Within r²SCAN, Ag2MgGeS4 (I-4) is found to have a net spin moment of 0.00 μ_B/atom.